Calculated properties

crystal; system; method; remark; energy change from the stoichiometric interface, relative to H2 at 0 K, uncorrected [eV per H added]
(111)-oriented polar orthorhombic HfO2 (space group Pca2_1) between short-circuited (0001)-oriented ruthenium electrodes; 6 cation planes thick, hcp Ru strained to fit the film, abrupt single-domain model, polarization counted from cubic fluorite, with 1/2 H added for each outermost cation at its top interface, polarized away from the top interface; PBEsol on r2SCAN+rVV10 geometries; "not checked against measurements; includes any change in the interface's reconstruction"; -0.38